Pb₃SnTe₄ [P4/mmm, tetragonal] / GW (G0W0 from r2SCAN) / calculated energy gap 0.71 eV
(NH₄)₃NaLiAl₇TiF₃₀ [P1, triclinic] / HSE06 / calculated energy gap 5.39 eV
Mn₃Se₂S [Cmcm, orthorhombic] / r2SCAN+rVV10 / calculated energy gap 0.98 eV
calcium nitride [C2/m, monoclinic] / DD-RSH-CAM / calculated energy gap 1.45 eV [measured: Ca3N2 (α, anti-bixbyite, Ia-3): band gap 1.55 eV]
PbMgCd₄O₂(OH)₆F₄ [Pm, monoclinic] / r2SCAN+rVV10 / calculated energy gap 1.04 eV
Cs₂KLi₂I₅ [C2/m, monoclinic] / HSE06 / calculated energy gap 4.81 eV
BaGd₂PdO₅ [P4/mbm, tetragonal] / HSE06 / calculated energy gap 3.95 eV
TlBiTeSe [R-3m] / r2SCAN+rVV10 / calculated energy gap 0.54 eV
In₂SnO₂ [P3̄, trigonal] / r2SCAN+rVV10 / calculated energy gap 0.00 eV
Gd₂UO₆ [P3̄m1, trigonal] / r2SCAN / calculated energy gap 1.92 eV
Cs₂KCr₃H₁₂ [Pmna, orthorhombic] / HSE06 / calculated energy gap 3.20 eV
NaCr3Se5 [Cmcm] / r2SCAN / calculated energy gap 0.00 eV